r2SCAN+rVV10 gives the reaction Hf* + SiF4(g) → [1 Si in Hf's place]* + HfF4(g) at a top Hf atom (originally bonded to 6 O) on unmodified (-111) face of monoclinic-phase HfO$_{2}$ (cell area 1.31 nm²) (remark: not checked against measurements) a reaction energy of the conversion of 2.63 eV.